Crystal & Case & Functional & Remark & Core-level Hf 4f7/2 binding-energy shift (relative to the substrate's own line) [eV] \\
\hline
hydroxylated monoclinic HfO2(-111) surface (2.3 terminal OH/nm², 2.3 bridging OH/nm²) & surface Hf atom (bonded to 7 O; 1.8 Å below the adsorbate-free surface's top heavy atom) beside reacted SiMe3(OMe) (split into C3H9Si (on O) and CH3O (on Hf)), surface concentration Γ = 0.76 nm⁻² & HSE06 ΔSCF on r²SCAN+rVV10 geometries & its lab check passed, but had no case like this; other products may be lower; less sure for a transition metal in a compound & 0.18 \\